Calculated properties

[DD-r2SCAN] m-hafnium dioxide, oxygen divacancy, on the O site with 3 Hf neighbours at a mean 2.08 Å and the O site with 3 Hf neighbours at a mean 2.08 Å, net spin 1 μB at charge +3 and 0 μB at charge +2 (remark: the pair isn't bound at some charges): E(+3/+2) - E_VBM = 3.73 eV, E_CBM - E(+3/+2) = 2.85 eV
[HSE06] AlGa7As8 [F-43m, #216], Rh substitutional on Ga, an ordered alloy, on the 4a site with 4 As neighbours at a mean 2.46 Å (remark: spin-orbit coupling matters here, and is left out; less sure for a partly filled d or f shell; a charge may not be stable): E(−1/−2) - E_VBM = 1.38 eV, E_CBM - E(−1/−2) = 0.10 eV
[HSE06 + a hydrogenic model with r2SCAN's band mass] B1 lead monoselenide, Li substitutional on Pb (remark: spin-orbit coupling matters here, and is left out; this method missed its lab check): E(0/−1) - E_VBM = 0.00 eV, E_CBM - E(0/−1) = 0.72 eV
[DD-RSH-CAM] CdMg3Te4 [P-43m, #215], Cl interstitial, an ordered alloy (remark: a lower state may be missing; spin-orbit coupling matters here, and is left out; a charge may not be stable; the guest may have taken a host atom's site; this method missed its lab check): E(+2/+1) - E_VBM = 0.10 eV, E_CBM - E(+2/+1) = 3.25 eV
[HSE06] zinc monoxide, O vacancy defect neighboring a Si substitutional on Zn, net spin 1 μB at charge +3 and 0 μB at charge +2 (remark: one charge is never the lowest (negative U); the pair isn't bound at some charges): E(+3/+2) - E_VBM = 1.21 eV, E_CBM - E(+3/+2) = 1.33 eV
[HISS] c-indium sesquioxide, H interstitial neighboring a C substitutional on O, net spin 1 μB at charge +2 and 0 μB at charge +1 (remark: it has rearranged away from the named sites; one charge is never the lowest (negative U); this method missed its lab check): E(+2/+1) - E_VBM = 2.65 eV, E_CBM - E(+2/+1) = 0.89 eV
[r2SCAN+rVV10 with spin–orbit coupling] Si on W's site beside a vacancy of S in free-standing monolayer 2H-WS2 (remark: such values missed their lab check): E(−1/−2) - E_VBM = 2.27 eV, E_CBM - E(−1/−2) = -0.56 eV, vacuum-aligned ε(-1/-2) = -3.46 eV
[DD-PBE0 on r2SCAN geometries] single Ir impurity atom in a borosilicate glass of composition four B to 15 Si, mean over cells' lowest sites (remark: not checked against measurements; the glass is a bond-switching model): E(+3/+2) - E_VBM = 1.55 eV, E(+2/+1) - E_VBM = 4.06 eV, E(+1/0) - E_VBM = 5.19 eV, E(0/−1) - E_VBM = 7.52 eV
[r2SCAN+rVV10 with spin–orbit coupling] Ag adatom on free-standing monolayer InSe (remark: such values missed their lab check): E(+1/0) - E_VBM = 1.51 eV, E_CBM - E(+1/0) = 0.54 eV, vacuum-aligned ε(+1/0) = -4.73 eV, E(0/−1) - E_VBM = 2.11 eV, E_CBM - E(0/−1) = -0.06 eV, vacuum-aligned ε(0/-1) = -4.13 eV
[r2SCAN] aluminium nitride, Re substitutional on Al, net spin 4 μB at charge 0 and 5 μB at charge -1, in a metastable form at charge 0 (remark: this method missed its lab check): E(0/−1) - E_VBM = 3.48 eV, E_CBM - E(0/−1) = 1.42 eV
[HSE06] C [Fd-3m], Au on C's site, net spin 2 μB at charge +1 and 3 μB at charge 0 (remark: the spin is unsure): E(+1/0) - E_VBM = 1.69 eV, E_CBM - E(+1/0) = 3.61 eV
[DD-RSH-CAM] Ge4SeS3 [P-1, #2], P substitutional on S, an ordered alloy, on the 2i site with 3 Ge neighbours at a mean 2.44 Å (remark: may be too deep; this method missed its lab check): E(0/−1) - E_VBM = 0.23 eV, E_CBM - E(0/−1) = 1.35 eV
[r2SCAN] anatase titanium(IV) oxide [I41/amd, #141], N substitutional on O, net spin 1 μB at charge +4 and 2 μB at charge +3, in a metastable form at charge +4 (remark: it has rearranged away from the named sites; one charge is never the lowest (negative U); this method missed its lab check): E(+4/+3) - E_VBM = 1.51 eV, E_CBM - E(+4/+3) = 1.01 eV
[DD-r2SCAN] α-beryllium monoxide, O vacancy defect, net spin 0 μB at charge -2 and 1 μB at charge -3 (remark: one charge is never the lowest (negative U)): E(−2/−3) - E_VBM = 10.07 eV, E_CBM - E(−2/−3) = 1.64 eV
[DD-r2SCAN] monoclinic zirconium oxide [P21/c, #14], Ge substitutional on Zr neighboring a Ge substitutional on Zr, in its lowest form at each charge (remark: not checked against measurements): E(0/−2) - E_VBM = 4.27 eV, dε(0/-2)/dP, referenced to the VBM = 34 meV/GPa, rate of change with pressure of EC − ET for the (0/-2) level = -32 meV/GPa
[HSE06] gallium monoarsenide, Ir substitutional on Ga, in its lowest form at each charge (remark: the spin is unsure): E(+1/0) - E_VBM = 0.50 eV, dε(+1/0)/dP, referenced to the VBM = -4 meV/GPa, rate of change with pressure of EC − ET for the (+1/0) level = 121 meV/GPa
[r2SCAN+rVV10 with HSE06 band edges] Al4Sb3As [P-43m, #215], Au substitutional on Al, an ordered alloy (remark: spin-orbit coupling matters here, and is left out; less sure for a partly filled d or f shell): E(0/−1) - E_VBM = 0.55 eV, E_CBM - E(0/−1) = 0.88 eV, E(−1/−2) - E_VBM = 1.02 eV, E_CBM - E(−1/−2) = 0.41 eV
[r2SCAN with HSE06 band edges] Al7BN8 [Cm], Re on B's site, an ordered alloy (remark: spin-orbit coupling matters here, and is left out; less sure for a partly filled d or f shell; a charge may not be stable; an unsure finite-size correction; the host's gap may be too narrow): E(+4/+3) - E_VBM = 0.17 eV, E_CBM - E(+4/+3) = 4.91 eV
[rev-vdW-DF2] CH on S's site in free-standing monolayer GaS (remark: such values missed their lab check): E(+1/0) - E_VBM = 0.07 eV, E_CBM - E(+1/0) = 2.36 eV, vacuum-aligned ε(+1/0) = -6.38 eV, E(0/−1) - E_VBM = 0.60 eV, E_CBM - E(0/−1) = 1.83 eV, vacuum-aligned ε(0/-1) = -5.84 eV
[DD-r2SCAN] quartz (silicon(IV) oxide) [P3221, #154], Cu interstitial neighboring a B substitutional on Si, net spin 1 μB at charge -1 and 0 μB at charge -2, in a metastable form at charge -1 (remark: it has rearranged away from the named sites; one charge is never the lowest (negative U)): E(−1/−2) - E_VBM = 6.78 eV, E_CBM - E(−1/−2) = 3.80 eV
[HSE06] ferroelectric lithium metatantalate [R3c, #161], Pd substitutional on Li (remark: less sure for a partly filled d or f shell; a charge may not be stable; the host's gap is unsure): E(+3/+2) - E_VBM = 2.29 eV, E_CBM - E(+3/+2) = 3.14 eV, E(+2/+1) - E_VBM = 2.34 eV, E_CBM - E(+2/+1) = 3.08 eV
[DD-r2SCAN] elemental silicon, Mn interstitial neighboring Au at a substitutional site, net spin 4 μB at charge 0 and 5 μB at charge -1: E(0/−1) - E_VBM = 0.82 eV, E_CBM - E(0/−1) = 0.33 eV
[r2SCAN+rVV10 with HSE06 band edges] Ge4Se3S [P-1, #2], Zn interstitial, an ordered alloy (remark: a lower state may be missing): E(+2/0) - E_VBM = 0.71 eV, E_CBM - E(+2/0) = 0.75 eV
[dielectric-dependent range-separated hybrid r2SCAN] V_S–Te_S vacancy–substitution complex, coplanar, in isolated monolayer 2H-MoS2 (remark: a charge is only barely stable; such values missed their lab check): E(+1/0) - E_VBM = 0.10 eV, E_CBM - E(+1/0) = 2.65 eV, vacuum-aligned ε(+1/0) = -6.56 eV
[HSE06] ZrSiO4 [I41/amd], C on O's site (remark: the host's gap may be too narrow): E(+1/0) - E_VBM = 2.95 eV, E_CBM - E(+1/0) = 3.51 eV, E(0/−1) - E_VBM = 3.43 eV, E_CBM - E(0/−1) = 3.02 eV, E(−1/−2) - E_VBM = 4.35 eV, E_CBM - E(−1/−2) = 2.10 eV
[DD-RSH-CAM] cubic BAs [F-43m], Li on B's site: E(−1/−2) - E_VBM = 0.91 eV, E_CBM - E(−1/−2) = 0.89 eV
[HSE06] Zn4SeS3 [P-43m, #215], Ta interstitial, an ordered alloy (remark: a lower state may be missing; spin-orbit coupling matters here, and is left out; less sure for a partly filled d or f shell; the host's gap may be too narrow; this method missed its lab check): E(+3/+2) - E_VBM = 0.64 eV, E_CBM - E(+3/+2) = 2.39 eV, E(+2/+1) - E_VBM = 2.20 eV, E_CBM - E(+2/+1) = 0.84 eV, E(+1/−1) - E_VBM = 2.63 eV, E_CBM - E(+1/−1) = 0.40 eV
[HSE06] beta-trisilicon tetranitride [P63/m, #176], N vacancy defect neighboring a B substitutional on Si, on the N site with 3 Si neighbours at a mean 1.73 Å, net spin 0 μB at charge +2 and 1 μB at charge +1 (remark: one charge is never the lowest (negative U)): E(+2/+1) - E_VBM = 1.59 eV, E_CBM - E(+2/+1) = 4.18 eV
[r2SCAN] gallium mononitride, Ga vacancy defect neighboring a Ca substitutional on Ga, net spin 1 μB at charge -1 and 2 μB at charge -2, in a metastable form at charge -1 (remark: may be a broken-symmetry spin state; one charge is never the lowest (negative U); the pair isn't bound at some charges; this method missed its lab check): E(−1/−2) - E_VBM = 1.10 eV, E_CBM - E(−1/−2) = 1.27 eV
[r2SCAN with HSE06 band edges + a hydrogenic model with r2SCAN's band mass] Aurivillius-phase strontium bismuth tantalum oxide [Cmc21, #36], Hf substitutional on Sr (remark: spin-orbit coupling matters here, and is left out; less sure for a partly filled d or f shell; the host's gap is unsure): E(+2/+1) - E_VBM = 3.76 eV, E_CBM - E(+2/+1) = 0.00 eV, E(+1/0) - E_VBM = 3.77 eV, E_CBM - E(+1/0) = 0.00 eV
[G0W0 from r2SCAN + r2SCAN relaxation energies] silicon carbodiimide nitride [Aea2, #41], W substitutional on C (remark: spin-orbit coupling matters here, and is left out; less sure for a partly filled d or f shell; an unsure finite-size correction; the carriers may be the host's own; a charge may not be stable; the host's gap may be too narrow; not converged with the cell's size; not checked against measurements): E(−2/−3) - E_VBM = 5.79 eV
[HSE06] Al8SbAs7 [F-43m, #216], W interstitial, an ordered alloy (remark: a lower state may be missing; spin-orbit coupling matters here, and is left out; less sure for a partly filled d or f shell; this method missed its lab check): E(+2/+1) - E_VBM = 0.35 eV, E_CBM - E(+2/+1) = 1.31 eV, E(+1/0) - E_VBM = 1.02 eV, E_CBM - E(+1/0) = 0.64 eV